Simulation summary

Aurivillius-phase SrBi2Ta2O9 [Cmc21], Er on Bi's site; r2SCAN; nearest-neighbor Er-O distance (charge state +4) 2.19 Å; Er dopant offset from the lattice site at q = +4 1.00 Å